Simulation summary

vdW-DF3-opt2 run on chalcopyrite copper gallium diselenide finished: elastic constant C33 = 87.2 GPa, elastic constant C44 = 38.4 GPa, elastic constant C66 = 39.0 GPa
PBEsol run on AlSb (F-43m) finished: elastic constant C33 = 80.8 GPa, elastic constant C44 = 37.1 GPa, elastic constant C66 = 37.1 GPa; vs experimental value: C44 = 40.76 GPa (zinc blende, 300 K)
B3LYP run on LaNiO2 (P4/mmm) finished: elastic constant C33 = 262 GPa, elastic constant C44 = 30.7 GPa, elastic constant C66 = 88.3 GPa
r2SCANh run on chalcopyrite zinc germanium arsenide finished: elastic constant C33 = 113 GPa, elastic constant C44 = 58.9 GPa, elastic constant C66 = 57.6 GPa